DFT results

We ran r²SCAN+rVV10 on O4 Ru1 W1 (No. 13) and found that its total magnetic moment per atom is 0.00 μB per atom.

When As1 Ca1 Li1 (No. 129) is calculated with DFT (r2SCAN), the calculated energy gap is 1.40 eV.

We ran r²SCAN+rVV10 on Pt1 Te1 (No. 194) and found that its formation energy from the elements is -0.18 eV/atom.

We ran r²SCAN+rVV10 on As2 O6 Sr1(2-1-12) (No. 162) and found that its surface formation energy is 0.99 J m-2.

When Al2 S3(211) (No. 122) is calculated with DFT (r2SCAN) (remark: may be polar), the surface formation energy is 0.31 J m-2.

We ran DFT (r2SCAN) on Fe2 Ga4 Li1(110) (No. 139) and found that its electron work function is 3.44 eV.

When Bi1 Co1 Si2 (No. 129) is calculated with r²SCAN+rVV10, the average volume per atom is 17.9 Å3/atom.

When Lu3Be2Si3 (Cmcm) is calculated with DFT (PBEsol), the density is 7.76 g/cm³ and the electronic density of states at the Fermi level N(E_F) is 0.41 per eV per atom.

We ran DFT (r2SCAN) on CaThAu2Sn2 (P-4m2) and found that its bulk modulus B is 79 GPa.

We ran DFT (r2SCAN) on TiTa2FeCoGeC3 (P4mm) and found that its average volume per atom is 11.3 Å3/atom.

When Ca1 La2 Se6 Zr1 (No. 15) is calculated with r²SCAN+rVV10, the formation energy from the elements is -2.09 eV/atom.

We ran r²SCAN+U on Fe4 In2 Na1 O12 Sb1 (No. 51) and found that its total magnetic moment per atom is 0.00 μB per atom.

We ran DFT (r2SCAN) on Be1 Cd6 Co1 Cr16 S32 (No. 156) and found that its maximum local magnetic moment is 2.87 μB, its magnetisation μ_0M is 0.50 T and its lowest energy among non-FM spin configurations, referenced to FM is -26 meV per magnetic atom.

When Cr1 Ni2 O5 (No. 141) is calculated with r²SCAN+U, the total magnetic moment per atom is 0.00 μB per atom.

We ran DFT (r2SCAN) on Al1 Be1 C2 Sc1 (No. 156) and found that its formation energy from the elements is -0.54 eV/atom.

We ran r²SCANh on CsCl-type CsAu (Pm-3m) and found that its calculated energy gap is 1.62 eV. As measured, it has an optical gap of 2.6 eV (CsCl type, 298 K).

We ran r²SCAN+rVV10 on Ag1 Ga4 P3 Se2 (No. 119) and found that its density is 4.86 g/cm³, its formation energy ΔE_cp relative to the most competing phases is 15 meV atom⁻¹ and its cohesive energy of the solid is 3.63 eV/atom.

We ran DFT (r2SCAN) on Ca6 Li1 Ni3 O12 (No. 148) and found that its total magnetic moment per atom is 0.00 μB per atom.

When B2 C2 Mg1 (No. 60) is calculated with r²SCAN+rVV10, the modulus of rigidity (G) is 113 GPa and the Young's modulus E is 275 GPa.

We ran DFT (r2SCAN) on Mg2 O4 Ta1 (No. 1) (spin-restricted) and found that its density is 6.17 g/cm³ and its cohesive energy of the solid is 6.16 eV/atom.

We ran r²SCAN+U on O2 Pt1 V1 (No. 6) and found that its average volume per atom is 12.0 Å3/atom.

We ran DFT (r2SCAN) on Ba1 O5 Sn1 Zr1 (No. 166) and found that its formation energy from the elements is -2.90 eV/atom.

We ran DFT (r2SCAN) on B1 Cr4 (No. 63) and found that its average volume per atom is 11.2 Å3/atom.

We ran DFT (r2SCAN) on Ag1 C1 Cu1 (No. 10) and found that its total magnetic moment per atom is 0.00 μB per atom.

We ran the RPA on formation and cohesion (on r²SCAN's orbitals) on Li2 P3 S1 Sc3 (No. 160) and found that its formation energy in the random phase approximation is -1.51 eV/atom and its atomisation energy per atom within the random phase approximation (RPA) is 4.56 eV/atom.

When Co1 F12 Mo2 (No. 2) is calculated with r²SCAN+U+rVV10, the modulus of rigidity (G) is 14 GPa and the Young's modulus E is 36 GPa.

We ran DFT (r2SCAN) on Re2 Si1 (No. 62) and found that its bulk modulus B is 319 GPa.

We ran DFT (r2SCAN) on YGa4N5 (Cmc21) and found that its formation energy from the elements is -0.87 eV/atom.

We ran PBEsol+DMFT at 600 K, paramagnetic on Ni3 O11 Pb3 (No. 201) (double counting: following, bands: pbesol, kelvin: 600) and found that its band gap of the paramagnetic state from DMFT is 0.0 eV, its DFT+DMFT mass enhancement factor is 1.05, its Sommerfeld coefficient γ per formula unit from DMFT is 11.4 mJ/(mol K²), its largest long-lived local moment of the paramagnet along a single axis from dynamical mean-field theory is 0.00 μB and its largest single-axis instantaneous local moment from dynamical mean-field theory is 1.21 μB.

When Nb3 S6 Sb1 (No. 193) is calculated with r²SCAN+rVV10, the average volume per atom is 20.1 Å3/atom.

We ran r²SCAN+rVV10 on Ir2 O7 V1 (No. 129) and found that its average volume per atom is 12.0 Å3/atom.

We ran r²SCAN+rVV10 on Na4CdO3 (P21/c) and found that its formation energy from the elements is -1.36 eV/atom.